Computed values

The reaction O-H* + Hf(NMe2)4 → O-Hf(NMe2)3* + HNMe2 (Hf(NMe2)4 = tetrakis(dimethylamido)hafnium) at a full inhibitor layer of butanoic acid (bound by nPrCOOH + OH* → C4H7O2* + H2O; 5.0 per nm²), less one molecule per cell, on amorphous HfO2 with 6.7×10¹⁴ OH/cm² (1.19 nm² surface unit cell) was studied in optB88-vdW//r²SCAN+rVV10 (remark: not checked against measurements; a surface atom is drawn up, over an unknown barrier; one patch of a glass that a learned potential made), where its ΔE_rxn (separated reactants → adsorbed products) equals -0.97 eV and its ΔE_rxn (separated reactants → separated products) equals -0.49 eV.

Within r²SCAN+rVV10, the reaction C10H23Si* + H2 → C10H24Si + H* at a full inhibitor layer of (dimethylamino)dimethyl(octyl)silane (bound by SiMe2(nOct)(NMe2) + H* → SiC10H23* + C2H7N; 2.8 per nm²) on amorphous SiO2 with 4.1×10¹⁴ OH/cm² (1.45 nm² surface unit cell) (remark: this method missed its lab check on layers' densities and losses; crowded by its periodic images; one patch of a glass that a learned potential made; the reference surface relaxed to a lower form; the slab has a lower form) is found to have an activation energy E_a referenced to the adsorbed state of 2.45 eV and an apparent activation energy relative to the separated reactants of 2.41 eV.